Calculated properties

When the (001) face of monazite-type lead chromate (6.9 Å film) is calculated with PET-MAD-S 1.6 (machine-learned potential), the surface energy is 0.27 J/m2.
We ran PBE on Mg8ZnCdO10 (R-3m) (remark: doubtful: the cell and its end members may not have kept one structure) and found that its energy of mixing from Mg4ZnO5 and Mg4CdO5 in the R-3m structure is 1.532 meV/atom.
We ran HSE06@PBE on a freestanding sheet of monoclinic Hf4S5Se3 (Cm, #8) (2 layers) and found that its electron affinity is 4.72 eV.
We ran PBEsol on orthorhombic Ag3NbTe2S2 (Cmm2, #35) and found that its volume is 28.3 Å³/atom.